First-principles data

Crystal	Space group	Functional	Calculated widest gap near the Fermi level [eV]	Calculated gap between filled and empty levels [eV]
GeP4SnZn2	I-4	hybrid DFT (HSE06)	1.913	1.913